Simulation summary

formula & system & method & remark & net Ir loading per cycle at T = 400 °C [atoms/nm²] \\
\hline
thermal atomic layer deposition of iridium on Ir(111) from Ir(MeCp)(chd) with NH$_{3}$ as the co-reactant & doses: 10 Pa for 2 s then 100 Pa for 10 s, with 5 s purges, chd: 1,3-cyclohexadiene & a mean-field microkinetic model on r2SCAN+rVV10//rev-vdW-DF2 (worse than guessing on published processes) & this model missed its lab check; the model has no sink for the precursor's carbon, so any that stays limits growth; self-limited growth & 1.8 \\